First-principles data

With ωB97M-V//ωB97X-D3(BJ), we obtain for gaseous BiCl3 (name: bismuth trichloride) a Cl 3p character of the vertically ionized orbital of 73 %, a Bi 6p character of the vertically ionized orbital of 13 %, a Bi 6s character of the vertically ionized orbital of 12 % and a root-mean-square (RMS) radius of the orbital from which the electron is removed in vertical ionization of 2.3 Å. With ωB97M-V//ωB97X-D3(BJ), we obtain for gaseous InCl2(OH) (name: dichloro(hydroxo)indium) a Cl 3p character of the vertically ionized orbital of 57 %, an O 2p character of the vertically ionized orbital of 40 % and a root-mean-square (RMS) radius of the orbital from which the electron is removed in vertical ionization of 2.3 Å. With ωB97M-V//ωB97X-D3(BJ), we obtain for gaseous LaCl3(AsH3) (name: (arsine)trichlorolanthanum) a Cl 3p character of the vertically ionized orbital of 73 %, an As 4p character of the vertically ionized orbital of 16 % and a root-mean-square (RMS) radius of the orbital from which the electron is removed in vertical ionization of 2.7 Å. Calculations on gaseous ZnCl2(NHMe2) (name: dichloro(dimethylamine)zinc) with ωB97M-V//ωB97X-D3(BJ) yield a Cl 3p character of the vertically ionized orbital of 57 %, a N 2p character of the vertically ionized orbital of 26 %, a Zn 3d character of the vertically ionized orbital of 6 %, a H 1s character of the vertically ionized orbital of 5 % and a root-mean-square (RMS) radius of the orbital from which the electron is removed in vertical ionization of 2.3 Å.